r2SCAN+rVV10 on rescaled r2SCAN geometries run on trinickel silicide (Pm-3m, cubic), S_i diffusion (remark: not checked against measurements; the small cell strains the interstitial, raising its energy; the small cell strains the saddle, raising its energy; one hop wasn't confirmed by a DFT saddle, so a barrier may be higher) finished: migration barrier for 3D diffusion without ZPE correction = 0.51 eV, ZPE-corrected 3D migration barrier (ZPE from r2SCAN) = 0.50 eV
one-shot HSE06 on r2SCAN+rVV10 orbitals and geometries run on polar o-phase (Pca21) ZrO2 (111) film with 6 layers of metal ions and vacuum on both sides, polar axis c, with 1 × (OH⁻ added on the positive face and H⁺ added on the negative face), doped with 1 Sr for Zr and 1 O vacancy per 46 Å² cell, dopants in the outermost cation layer at the polarization's positive face (remark: the same calculation in r2SCAN+rVV10 missed its lab check; includes a lasting rearrangement of the host; the doped film is only metastable with the dopants in the middle) finished: E_seg relative to the middle of the film (negative means favorable) = -2.828 eV per Sr
PBEsol (partly with r2SCAN force constants) + T-matrix and Boltzmann transport run on α-germanium, substitutional Ir atom, charge -1, no free-carrier scattering, 1e20 defects/cm³ (remark: the same calculation in r2SCAN missed its lab check on dopants that give free carriers; rough, as its electronic state depends on the k-points; the host's gap nearly or wholly closes in this functional; the force constants are rough; sensitive to a small gap between the defect's levels) finished: mean phonon relaxation rate due to defect scattering at 0.5 THz = 7.2 ns⁻¹, mean phonon relaxation rate due to defect scattering at 1 THz = 45 ns⁻¹, mean phonon relaxation rate due to defect scattering at 1.5 THz = 54 ns⁻¹, mean phonon relaxation rate due to defect scattering at 2 THz = 75 ns⁻¹, mean phonon relaxation rate due to defect scattering at 3 THz = 63 ns⁻¹, mean phonon relaxation rate due to defect scattering at 4 THz = 26 ns⁻¹
PBEsol on HSE06 geometries run on magnesium oxide (Fm-3m, cubic), Sc–vacancy defect pair (Sc_Mg–V_Mg), charge +2, spin 3/2, about C2v symmetry, nucleus: Mg with 6 O at 2.03 to 2.20 Å, 4.78 Å from the atom with the most spin, mean of 2 alike finished: magnesium-25 quadrupole coupling constant eQV_zz/h = 1.60 MHz, Voronoi spin population of the atom = 0.005 electrons
transition-state theory with Eckart tunneling on ωB97M-V//ωB97X-D3(BJ) run on gas-phase oxygen atom transfer (OAT) reaction of NiCl2 with N2O forming NiOCl2 and N2 (remark: this method missed its lab check on rates; needs a change of spin, so may be far slower; a path in another spin may be far faster; a far lower saddle may exist) finished: log10 of the reaction probability per collision (100 °C, quintet path, high-pressure limit) = -38.5, log10 of the reaction probability per collision (200 °C, quintet path, high-pressure limit) = -30.6, log10 of the reaction probability per collision (300 °C, quintet path, high-pressure limit) = -25.5, log10 of the reaction probability per collision (400 °C, quintet path, high-pressure limit) = -21.9
RPBE//rev-vdW-DF2 run on WO2Cl2/HCOOH process for W, WO2Cl2(g) + 3 HCOOH(g) → W(s) + 3 CO2(g) + 2 HCl(g) + 2 H2O(g) (remark: this method missed its lab check, putting depositions too far uphill) finished: reaction energy from total electronic energies = 0.64 eV, reaction Gibbs energy at 200 °C with all gaseous species at partial pressures of 1 bar = -1.28 eV, reaction Gibbs energy at 300 °C with all gaseous species at partial pressures of 1 bar = -1.64 eV, reaction Gibbs energy at 400 °C with all gaseous species at partial pressures of 1 bar = -2.00 eV
ωB97M-V/SMD//B3LYP-D4 run on first intermediate in the aqueous cleavage of the Si-Ge bond of Si(OH)-Ge at a corner of a ten-atom cage cut from silicon and capped with H, as on a (111) face, with Si elsewhere (a cluster model of SiGe) by HF, 3 further explicit waters, etchant at 1 mol/L, associative path; at this point: adduct finished: Wiberg bond index of the Si–Ge bond to the leaving group = 0.65, IAO net charge q(Si) of the central atom = 0.87 e, IAO partial charge of the leaving germanium atom = -0.18 e, new-bond Si–F Wiberg index = 0.39
RPBE ΔSCF on r2SCAN+rVV10 geometries run on adsorbate-free Ir (111) facet, Cl atom (bonded to Nb) of intact adsorbed NbCl5, coverage 0.98 per nm² (remark: its lab check passed, but had no case like this; a charge-transfer final state, so the main line may lie higher) finished: Cl 2p3/2 binding energy (referenced to the Fermi level, calibrated to one measured line) = 197.74 eV
r2SCAN+rVV10 run on (110) surface of iron with one adatom, added Fe atom (originally bonded to 4 Fe) carrying 2 hfac, 1.44 nm² cell (remark: crowded by its periodic images) finished: atomic charge of Fe from Bader analysis = 1.19 e, overall QTAIM (Bader) charge of the ligands = -4.10 e, outward atomic displacement of Fe = 0.23 Å, shortest surface bond of the Fe atom = 2.44 Å, number of bonds anchoring the iron atom to the surface that remain = 2
ωB97M-V//ωB97X-D3(BJ) run on gas-phase ion-pair formation e⁻ + Mo(CO)5(NMe3) → Mo(CO)4(NMe3)⁻ + CO⁺ + e⁻ (remark: not checked against measurements) finished: thermochemical onset at 0 K = 14.66 eV
DFT (r2SCAN) run on V_O defect in the interface region of a-La2O3 on a-HfO2, 0.5 Å into the amorphous La2O3 from interface 1, at a site bonded to 1 Hf + 3 La (remark: one site in one model; the glass itself may hold the carrier; the same calculation in HSE06 missed its lab check) finished: +1/0 CTL referenced to the VBM of amorphous La2O3 = 3.06 eV, 0/-1 CTL referenced to the VBM of amorphous La2O3 = 3.51 eV
DFT (r2SCAN) run on amorphous Ga-Zn-O with Ga:Zn = 1:5, Zn atom (bonded to 4 O; 3.00 Å from the defect) at an O vacancy (charge 0; the missing O was bonded to 2 Ga and 1 Zn; nearest metals Ga at 1.6 Å, Ga at 1.8 Å, Zn at 2.5 Å, Zn at 3.0 Å and Zn at 3.4 Å) (remark: not checked against measurements; a learned potential made the glass; with the core hole its sign may differ) finished: Zn 1s binding energy shift without final-state effects, relative to the Zn average in the defect-free film = 0.03 eV, initial-state zinc 1s core-electron binding energy minus that of the same atom without the defect = 0.14 eV
RPBE on rescaled rev-vdW-DF2 geometries run on outward diffusion of F at the Si-terminated TaSi2(10-12) surface, the most weakly bound atom of an adsorbed layer of 4.9 F atoms/nm² (5 per cell), with the others left on the surface, from its most stable site 2.15 to 4.3 Å deep to that up to 2.15 Å deep (remark: not checked against measurements; a host atom moved far off its site; a lower route may have been missed; the saddle leads to a state with a displaced host atom; not the effective barrier, as the route passes a lower minimum that would trap the atom) finished: energy of the saddle point relative to the starting site, without zero-point energy = 0.72 eV
B3LYP-D4/C-PCM run on first transition state in the aqueous cleavage of the Si-O bond of Si(OH)2-O in the ring Si(OH)2O(SiH2O) (a cluster model of strained SiO2) by two HF, 3 further explicit waters, etchant at 1 mol/L, its parts already together, associative path; at this point: Si-F forms and 4 H transfers finished: Si-O bond distance (bond to the leaving group) = 1.688 Å, unsigned wavenumber of the imaginary mode = 186 cm^-1, incipient Si–F bond length = 2.298 Å, angle θ between the incipient bond and the bond to the leaving group (LG) = 81 degrees
DD-PBE0 on HSE06 geometries run on alpha-alumina, Hf–Hf defect pair (Hf_Al–Hf_Al), charge 0, spin 1, about Ci symmetry, nucleus: O with 3 Al at 1.84 to 2.11 Å and 1 Hf at 2.11 Å, 2.11 Å from the atom with the most spin, mean of 2 alike (remark: the ground state is unsure) finished: Fermi contact hyperfine coupling a_iso of ¹⁷O = -1.80 MHz, anisotropic ¹⁷O hyperfine coupling constant b (A∥ = a + 2b) = -2.21 MHz, ¹⁷O quadrupole coupling constant = 2.69 MHz, Voronoi spin population of the atom = 0.053 electrons
r2SCAN+rVV10 run on isolated slab with 12 metal-atom layers built from bulk P42/nmc Hf0.5Zr0.5O2 in the (110) orientation, indexed on a 3.6 × 3.6 × 5.2 Å cell, Hf and Zr in alternate planes, bare (remark: not checked against measurements; it may have no barrier to the lower form; only metastable) finished: in-plane polar displacement of cations relative to anions at the film centre (magnitude) = 0.053 Å, out-of-plane polar displacement of cations relative to anions at the film centre (magnitude) = 0.000 Å